* CrNiF6 [No. 148], -1% biaxial strain in the (0001) plane: PBEsol highest spin moment of any atom 1.772 Bohr magnetons, strain energy 0.392 meV/atom, mean in-plane stress (negative in compression) -0.561 GPa
* TlAgMnSnBr6 [No. 146]: WC highest spin moment of any atom 4.378 Bohr magnetons